Calculated properties

- Ru (space group P6$_3$/mmc, #194), freestanding 0.7 nm thick membrane with (10$\bar{1}$0) surface orientation, made, atomic layers: 6, termination: Ru on both faces, cut 0.78 Å above the adjacent layer, top-face adsorbate: ordered H, 8.7 at./nm², temperature: 300 K, transport direction: [1$\bar{2}$10]: r²SCAN (remark: not checked against measurements; magnetic here, unlike the bulk, perhaps spuriously; functionals differ widely on its moments) ballistic Landauer conductance per width 13.3 G₀/nm, Sharvin conductance per unit area 1.47 ×10¹⁵ S/m², per-area ballistic conductance ratio (G/A)/(G/A)_bulk 1.01, conductivity relative to bulk at the same constant relaxation time 0.738, majority-spin fraction of the ballistic conductance 47 %, ballistic conductance relative to the clean film along the same crystal direction 0.904
- Au (space group Fm$\bar{3}$m, #225), freestanding 1.91 nm thick membrane with (111) surface orientation, made, at 300 K, for charge transport in the [10$\bar{1}$] direction in a slab of 8 atomic planes: PBEsol on rescaled r²SCAN geometries (remark: not checked against measurements) ballistic Landauer conductance per width 22.7 G₀/nm, Sharvin conductance per unit area 0.932 ×10¹⁵ S/m², per-area ballistic conductance ratio (G/A)/(G/A)_bulk 1.01, conductivity relative to bulk at the same constant relaxation time 0.965
- IrAl (space group Pm$\bar{3}$m, #221), freestanding 1.06 nm thick membrane with (110) surface orientation, made, 5 layers of atoms, upper face decorated with ordered chlorine adatoms (7.9 nm⁻²), J ∥ [1$\bar{1}$0], T = 300 K: RPBE on rescaled r²SCAN geometries (remark: not checked against measurements; the adsorbed atoms are so close that they probably repel and overlap) ballistic Landauer conductance per width 4.74 G₀/nm, Sharvin conductance per unit area 0.343 ×10¹⁵ S/m², per-area ballistic conductance ratio (G/A)/(G/A)_bulk 1.07, conductivity relative to bulk at the same constant relaxation time 0.664, ballistic conductance relative to the clean film along the same crystal direction 0.649
- Al$_3$Sc (space group Pm$\bar{3}$m, #221), freestanding 1.89 nm thick membrane with (111) surface orientation, made, 8 layers of atoms, upper face decorated with ordered nitrogen adatoms (3.5 nm⁻²), J ∥ [1$\bar{2}$1], T = 300 K: r²SCAN (remark: not checked against measurements) ballistic Landauer conductance per width 8.32 G₀/nm, Sharvin conductance per unit area 0.342 ×10¹⁵ S/m², per-area ballistic conductance ratio (G/A)/(G/A)_bulk 0.607, conductivity relative to bulk at the same constant relaxation time 0.316, ballistic conductance relative to the clean film along the same crystal direction 0.903
- RhAl (space group Pm$\bar{3}$m, #221), freestanding 0.21 nm thick membrane with (110) surface orientation, made, conduction along [001] at 300 K, thickness of 1 atomic plane: RPBE on rescaled r²SCAN geometries (remark: not checked against measurements) ballistic Landauer conductance per width 3.86 G₀/nm, Sharvin conductance per unit area 1.40 ×10¹⁵ S/m², per-area ballistic conductance ratio (G/A)/(G/A)_bulk 2.92, conductivity relative to bulk at the same constant relaxation time 1.58, majority-spin fraction of the ballistic conductance 23 %
- CoSi$_2$ (space group Fm$\bar{3}$m, #225), freestanding 1.24 nm thick membrane with (100) surface orientation, made, 9 atomic planes, Si termination on each side, ordered Cl adsorption on the top surface at 7.1 atoms nm⁻², [011] transport at 300 K: RPBE on rescaled r²SCAN geometries (remark: not checked against measurements) ballistic electrical conductance per unit width with a rigid -0.2 eV shift of the Fermi level 12.9 G₀/nm, ballistic electrical conductance per unit width with a rigid -0.1 eV shift of the Fermi level 12.5 G₀/nm, ballistic electrical conductance per unit width with a rigid +0.1 eV shift of the Fermi level 11.8 G₀/nm, ballistic electrical conductance per unit width with a rigid +0.2 eV shift of the Fermi level 10.9 G₀/nm
- RuAl (space group Pm$\bar{3}$m, #221), freestanding 0.63 nm thick membrane with (110) surface orientation, made, 3 layers of atoms, upper face decorated with ordered nitrogen adatoms (7.9 nm⁻²), J ∥ [1$\bar{1}$0], T = 300 K: r²SCAN (remark: not checked against measurements) ballistic electrical conductance per unit width with a rigid -0.2 eV shift of the Fermi level 4.16 G₀/nm, ballistic electrical conductance per unit width with a rigid -0.1 eV shift of the Fermi level 3.78 G₀/nm, ballistic electrical conductance per unit width with a rigid +0.1 eV shift of the Fermi level 2.92 G₀/nm, ballistic electrical conductance per unit width with a rigid +0.2 eV shift of the Fermi level 3.33 G₀/nm
- Ir (space group Fm$\bar{3}$m, #225), freestanding 0.77 nm thick membrane with (100) surface orientation, made, 4 layers of atoms, upper face decorated with ordered hydrogen adatoms (6.7 nm⁻²), J ∥ [001], T = 300 K: RPBE on rescaled r²SCAN geometries (remark: not checked against measurements) ballistic electrical conductance per unit width with a rigid -0.2 eV shift of the Fermi level 18.4 G₀/nm, ballistic electrical conductance per unit width with a rigid -0.1 eV shift of the Fermi level 18.9 G₀/nm, ballistic electrical conductance per unit width with a rigid +0.1 eV shift of the Fermi level 16.0 G₀/nm, ballistic electrical conductance per unit width with a rigid +0.2 eV shift of the Fermi level 15.2 G₀/nm